{"compound": "BaSrMgZnSi2", "space_group": "Pmm2", "system": "1 + 1 superlattice", "method": "PET-OMAD-S (machine-learned potential)", "Hill-averaged shear modulus G_H [GPa]": 26.55, "E_VRH [GPa]": 65.78, "highest Γ-point phonon frequency of the simulation cell [cm-1]": 295.1, "Poisson's ratio ν_H in the Hill approximation": 0.239, "longitudinal acoustic velocity (polycrystalline average) [km/s]": 4.319, "shear sound speed (polycrystalline) [km/s]": 2.530}
{"compound": "U2BiSbTe2", "space_group": "P-4m2", "system": "1 + 1 superlattice", "method": "PBEsol", "V/N [Å3/atom]": 27}
{"compound": "Cd₂TaN₃", "space_group": "#36", "method": "PET-OMAD-S (machine-learned potential)", "Hill-averaged shear modulus G_H [GPa]": 38.16, "E_VRH [GPa]": 104.2, "highest Γ-point phonon frequency of the simulation cell [cm-1]": 849.6, "Poisson's ratio ν_H in the Hill approximation": 0.365, "longitudinal acoustic velocity (polycrystalline average) [km/s]": 4.682, "shear sound speed (polycrystalline) [km/s]": 2.159}
{"compound": "HfTaTeSSe₂", "space_group": "#6", "system": "1/1 superlattice", "method": "HSE06", "calculated VBM–CBM gap [eV]": 0.0}